Crystal & Symmetry & Case & Theory & Calculated bandgap [eV] \\
\hline
ScPdP & P-62m & (10-10) surface, 5.7 Å film & r2SCAN+SOC & 0.00 \\
Au5Cu4 & - & (001) film, about 7 Å thick, with Zn for the outermost Au & DFT-PBEsol & 0.00 \\